| compound | space group | case | method | remark | result |
|---|---|---|---|---|---|
| amorphous oxide of Ga and Zn in the atomic ratio 1:5 | - | O atom (bonded to 4 Zn at 1.93 to 2.12 Å), quenched sample no. 5, free of defects | r2SCAN | such values missed their lab check; a learned potential made the glass | NQCC C_Q for ¹⁷O 2.09 MHz; quadrupolar asymmetry parameter η_Q 0.76 |
| Mo | Im3̄m | Mg_Mo-C_i pair, 108-site supercell, pair separation 3.50 Å, 2 common host neighbors, C coordinated by 6 Mo | PBEsol on rescaled r2SCAN geometries | not checked against measurements; the interaction reaches far, so further shells and periodic images may matter | pair binding energy (positive when binding is favorable) 0.232 eV |
| cleavage of chlorine from surface-bound SiBrCl, with SiBr and Cl both staying adsorbed, on Mo₅Si₃(110) terminated by silicon | - | - | harmonic transition-state theory on r2SCAN+rVV10//rev-vdW-DF2 | the same calculation in rev-vdW-DF2 missed its lab check on barriers | log10(k_f/s⁻¹) at 200 °C 3.4; log10(k_f/s⁻¹) at 300 °C 5.0; log10(k_f/s⁻¹) at 400 °C 6.1; log10 of the reverse rate constant in s⁻¹ at 300 °C, per site at unit coverages 1.9 |
| 4H-SiC | P6₃mc | Mg–P defect pair (Mg(Si)–P(C)), ground-state structure at each charge state q | r2SCAN | not checked against measurements | P_min (q = -1, E_F at VBM), lowest principal value of the elastic dipole tensor P_ij (P > 0 for expansion) 21.2 eV; intermediate principal double-force moment of the defect (elastic dipole, positive = expansive), charge -1, Fermi level at the top of the valence band 28.0 eV; maximum eigenvalue of the elastic dipole tensor P_ij for q = -1 and E_F = E_VBM (positive = expansive) 28.0 eV |
| F-43m 3C-SiC with O impurities filling 3.12% of the Si sites (N_O = 1.5×10²¹ cm⁻³) | - | periodically arranged neutral dopants, cell fixed to the undoped r2SCAN one, site point group mm2, spin-orbit interaction omitted | r2SCAN | not checked against measurements; one dopant per cell can't show mixed charge states | number of delocalized host-band carriers per dopant atom 0.00 |
| initially bare Cu(111), then modified (added O: 4.6 per nm²) | - | recoil ejection of CuO from the surface, kick along the outward normal to the group CuO as a whole with ligands that it shared with its neighbours, which has 9 Cu-Cu and 2 O-Cu bonds to the surface and whose Cu lies 1.10 Å below the highest atom, 0.66 nm² cell at 0 K, one trajectory after a recoil of 7.869 eV | r2SCAN molecular dynamics | - | height gain of the CuO after 13.34 fs 0.570 Å; height gain of the CuO after 26.01 fs 1.05 Å; height gain of the CuO after 41.71 fs 1.55 Å; height gain of the CuO after 61.47 fs 2.05 Å; height gain of the CuO after 81.3 fs 2.57 Å; height gain of the CuO after 99.22 fs 3.01 Å |
| W | Pm3̄n | Li diffusing by the vacancy mechanism, W-site substitutional–vacancy pair, vacancy also on the W site | r2SCAN | not checked against measurements | activation energy for migration in the [010] direction 2.64 eV; upper bound on the barrier to 3D long-range migration, E_m 2.68 eV; peak energy of the highest impurity–vacancy exchange step, measured from the most strongly bound impurity–vacancy pair 2.07 eV; binding energy of the solute–vacancy pair (positive values mean binding) 0.19 eV |
| amorphous In-Ga-Zn oxide (In:Ga:Zn = 1:1:2) | - | O atom (bonded to 2 In and 2 Zn; 3.44 Å from the defect) at an O vacancy (charge +2; the missing O was bonded to 2 In and 1 Ga; nearest metals In at 2.3 Å, In at 2.3 Å, Ga at 3.2 Å, Ga at 3.3 Å and Ga at 3.3 Å) | r2SCAN | not checked against measurements; a learned potential made the glass; includes a lasting rearrangement of the glass; without the cell's charged background, about 0.2 eV higher per unit of positive charge; with the core hole its sign may differ | initial-state O 1s core-level shift (CLS) from the mean O binding energy in the defect-free film -0.07 eV; O 1s BE shift (initial state only, same atom, defective minus pristine) 0.11 eV |